First-principles data

formula  symmetry  case  functional  result
TiAsCl  P3m1, trigonal  (0001) plane strained biaxially by +0.5%  LDA  strain energy Es 0.426 meV per atom; average in-plane stress (σxx + σyy)/2 (tensile > 0) 0.691 GPa
Hf₃SnO₈  Amm2, orthorhombic  -  PBEsol  volumetric mass density 9.846 g/cc; average nearest-neighbor distance 2.040 Å; a-axis length 3.539 Å; cell parameter along the b axis 7.156 Å; lattice constant c 10.42 Å; ⟨dNN⟩ (Sn site, 4-fold coordination) 2.052 Å